PBEsol ΔSCF on r2SCAN geometries run on gallium nitride, Sc dopant on a Ga site neighboring a Si dopant on a Ga site, charge +1, atom: N with 1 Si at 1.75 Å, 2 Ga at 1.99 to 2.00 Å and 1 Sc at 2.12 Å, 1.8 Å from the defect (remark: such values missed their lab check) finished: ΔEB(N 1s) relative to the perfect crystal = 0.44 eV
PBEsol ΔSCF on HSE06 geometries run on Al₂O₃ film on the GaN(0001) substrate, N atom (bonded to 3 Ga at 1.84 to 1.87 Å; 2.0 Å from the defect's centre; 4.2 Å into the GaN from the interface at the Ga face (0001) of GaN) at a Ga vacancy (charge +2; spin moment 1 μB; 3.4 Å into the GaN from the interface at the Ga face (0001) of GaN) in a stack (remark: atoms' shifts narrowly missed their lab check; one small model of the interface; the glass has partly ordered; the mean of any spin-split line; includes a wider rearrangement of the stack; atoms move off their sites; not converged with the cell's size) finished: ΔEB(N 1s) with respect to the mean EB inside the GaN without the defect = -1.16 eV
r2SCAN ΔSCF on r2SCAN+rVV10 geometries run on F-terminated amorphous SiO₂ (4.1 F nm⁻²), N atom (bonded to 2 C and Mo, and to Si of the surface) of intact adsorbed Mo(NtBu)2(NMe2)2, 0.69 nm⁻² coverage (remark: not checked against measurements; one small patch, and a learned potential made the glass; the surface is metastable, as it has a lower form) finished: N 1s CLS relative to N bonded to 2 C and one Mo in free bis(tert-butylimido)bis(dimethylamido)molybdenum = 1.82 eV, initial-state part of the N 1s shift (relative to N bonded to 2 C and Mo in gaseous Mo(NtBu)2(NMe2)2) = 2.12 eV, final-state (screening) part of the N 1s shift (relative to N bonded to 2 C and Mo in gaseous Mo(NtBu)2(NMe2)2) = -0.30 eV
HSE06 ΔSCF run on SiO2 on Si3N4, N atom (bonded to 2 Si at 1.61 Å with an angle of 122°; 3.3 Å from the defect's centre; 6.4 Å into the amorphous Si3N4 from the other interface) at interstitial Si (charge -2; 5.8 Å into the amorphous Si3N4 from the interface) in a stack (remark: atoms' shifts narrowly missed their lab check; one small model of the interface; includes a wider rearrangement of the stack; a bond of the stack has broken) finished: N 1s core-level shift with respect to the mean binding energy in the interior of a-Si₃N₄ without the defect = -3.36 eV
PBEsol ΔSCF on r2SCAN+rVV10 geometries run on bare Ta(110) surface, N atom (in NH; bonded to H, and to 4 Ta of the surface) of the adsorbed product of the step NH2* → NH* + H* (earlier: NH2 is adsorbed alone), 0.81 nm⁻² coverage (remark: not checked against measurements; the product may have lower forms) finished: XPS chemical shift of N 1s vs. N bonded to 3 H in NH₃(g) (adsorbate-free surface work function added) = -3.11 eV
r2SCAN ΔSCF on r2SCAN+rVV10 geometries run on bare Ru(0001), N atom (bonded to C and W, and to 2 Ru of the surface) of intact adsorbed W(NtBu)2(NMe2)2, coverage 0.63 per nm² (remark: not checked against measurements; partly dissociated, with a bond stretched by over 18%; at best metastable, as a reacted form is lower) finished: core-level N 1s binding-energy shift (relative to N bonded to C and W in gaseous W(NtBu)2(NMe2)2, after adding the adsorbate-free surface's work function) = 0.05 eV, initial-state part of the N 1s shift (relative to N bonded to C and W in gaseous W(NtBu)2(NMe2)2, after adding the adsorbate-free surface's work function) = 2.47 eV, final-state (screening) part of the N 1s shift (relative to N bonded to C and W in gaseous W(NtBu)2(NMe2)2, after adding the adsorbate-free surface's work function) = -2.42 eV
r2SCAN ΔSCF run on cubic boron nitride, Be dopant on a B site neighboring a missing N atom, charge +2, atom: N with 3 B at 1.52 to 1.57 Å and 1 Be at 1.58 Å, 1.6 Å from the defect (remark: such values missed their lab check) finished: ΔEB(N 1s) relative to the perfect crystal = 0.33 eV, initial-state contribution to the N 1s core-level shift relative to the perfect crystal = 0.26 eV, final-state relaxation contribution to the N 1s BE shift from the perfect-lattice value = 0.07 eV
HSE06 ΔSCF on r2SCAN+rVV10 geometries run on anatase TiO₂(001) hydroxylated to 4.7 terminal OH groups/nm², N atom (bonded to H, N and C) of intact adsorbed benzotriazole, 0.78 nm⁻² coverage (remark: not checked against measurements; the real surface's full reconstruction is left out) finished: core-level N 1s binding-energy shift (relative to N bonded to H, C and N in gaseous benzotriazole) = -0.09 eV